Calculated properties

Q: What does r2SCANh give for CuIn8Al7O24 (P-6m2)?
A: The net moment is 0.00 μB/atom.

Task: estimate the HSE result for NaBC (Cmce).
Answer: computed least direct gap 1.75 eV

Q: What does r²SCAN give for BaLaThSc₂SiSbS (#129)?
A: The density is 5.77 g/cm³, the cohesive energy is 4.97 eV/atom and the states at Fermi level is 0.548 per eV per atom.

Q: What does r2SCAN+rVV10 give for Rb₂CuVSe₄ (#70)?
A: The density is 4.35 g/cm³, the energy above competing phases is -18 meV/atom and the cohesive energy is 3.76 eV/atom.

Q: What does r2SCAN+rVV10 give for Ba₅Ti₃O₁₀(O₂) (#129)?
A: The mean surface energy of the equilibrium shape is 0.77 J/m², the share of the equilibrium shape on its main form of face is 54 %, the flatness of the equilibrium shape is 2.05, the elongation of the equilibrium shape is 1 and the formation energy of a 5 nm particle is -3.117 eV per atom.

Q: What does HSE give for cadmium gallium oxide (#166)?
A: The complexity factor of the electrons in HSE06 is 1, the electron mass in HSE06, in the lightest direction is 0.25 mₑ, the electron mass in HSE06, in the heaviest direction is 0.27 mₑ, the least vertical distance from the electrons' band to the next, near its edge, in HSE06 is 2.95 eV, the assured complexity factor of the electrons in HSE06 is 1 and the assured density-of-states mass of the electrons in HSE06 is 0.26 mₑ.

Q: What does r²SCAN give for Pd₃Au₃Zn₂Al₄ (#164)?
A: The density is 10.64 g/cm³, the energy above competing phases is 66 meV/atom, the cohesive energy is 3.86 eV/atom and the states at Fermi level is 0.25 per eV per atom.

Q: What does HSE give for Bi₂ZnO₄ (#130)?
A: The computed least direct gap is 3.55 eV, the density is 8.17 g/cm³ and the energy above competing phases is 82 meV/atom.

Task: estimate the r²SCAN result for the NaLuSiO₄ (001) surface (#62).
Answer: surface energy 1.02 J/m2

Task: estimate the HSE result for (HBr)(HI) (#31).
Answer: computed least direct gap 4.83 eV and computed band gap with spin-orbit coupling 4.65 eV

Q: What does r²SCAN give for aluminium (#213)?
A: The density is 2.72 g/cm³, the energy above competing phases is 77 meV/atom, the cohesive energy is 3.52 eV/atom and the states at Fermi level is 0.39 per eV per atom.
In the lab, Al (fcc, Fm-3m) shows a cohesive energy of 324 kJ/mol (0 K). In the lab, Al (phase not stated) shows a density of 2.7 g/cm³ (4.2 K, 99.7% purity).

Q: What does r2SCAN+rVV10 give for K3SnBS5 (P-1)?
A: The energy of formation is -1.03 eV/atom.

Task: estimate the r²SCAN result for sodium technetate(VII) (#63).
Answer: bulk modulus 20 GPa

Q: What does r²SCAN give for H in an interstitial position in orthorhombic samarium monoaluminate (remark: 4f moments left out)?
A: The binding energy of one added H atom is -3.63 eV, the volume that one added H atom takes up is 5.0 Å³ and the change of the cell's net moment with one H atom added is 1 μB.

Q: What does r2SCAN+rVV10 give for CdS (C2/m)?
A: The computed least direct gap is 1.68 eV.
As measured, CdS (hexagonal, P63mc) has a band gap of 2.42 eV.

Q: What does r2SCANh give for K₁₅AgN₁₆O₁₆F₃₂ (#8)?
A: The volume is 15.4 Å³/atom.